Formula & System & Method & Remark & Potential energy of interaction with the atoms 1.2 Å apart [eV] & Potential energy of interaction with the atoms 1.3 Å apart [eV] & Potential energy of interaction with the atoms 1.4 Å apart [eV] & Potential energy of interaction with the atoms 1.5 Å apart [eV] & Potential energy of interaction with the atoms 1.6 Å apart [eV] & Potential energy of interaction with the atoms 1.8 Å apart [eV] \\
\hline
an isolated pair of neutral Xe and Hf atoms & lowest electronic state found, relative to the separate atoms & scalar-relativistic Hartree-Fock & not checked against measurements; lacks spin-orbit coupling, which matters here & 145.9 & 101.6 & 71.46 & 50.81 & 36.48 & 19.09 \\